r2SCAN gives Ag3AuSe2 in R32 ([11-20] axis strained uniaxially by -2%) a cell length a of 7.421 Å, a c-axis length of 8.530 Å, a ρ_calc of 8.458 g/cm³, an average nearest-neighbor distance of 2.638 Å, a d_min(Au–first shell) of 2.478 Å and a maximum first-shell bond length around gold of 2.478 Å. When unstrained Ag3AuSe2 (fischesserite, I4132) is measured, the density is 9.05 g/cm³ (calculated from X-ray cell).